With DFT (PBEsol), we obtain for B11 TiCu (under uniaxial strain of -0.75% in the [110] direction) (remark: doubtful) a stress along the uniaxial loading direction (positive for tension) of -1.528 GPa.

Calculations on rubidium-intercalated graphite (RbC8) (under uniaxial strain of +2.4% in the [010] direction, other dimensions fixed) with DFT (PBE) yield a stress along the uniaxial loading direction (positive for tension) of 13.06 GPa.